First-principles data

According to r2SCAN+rVV10, a Si atom (in Cl4Si2; bonded to 3 Cl and Si) of the adsorbed product of the step O-H* + O-Si(SiCl3)Cl2* → (O)2Si(SiCl3)Cl* + HCl (earlier: Si2Cl6 binds at O-H and loses Cl as HCl; SiCl3 = trichlorosilyl) on hydroxylated α-Al2O3(0001) (15.3 bridging OH/nm²) (coverage 0.73 per nm²) (remark: the product may have lower forms) has a shortest Si–Cl bond of 2.05 angstrom, a distance from Si to its farthest bonded Cl neighbor of 2.08 angstrom, a bonded Si–Si distance of 2.37 angstrom and a height along the surface normal, measured from the adsorbate-free slab's topmost heavy atom of 2.9 angstrom.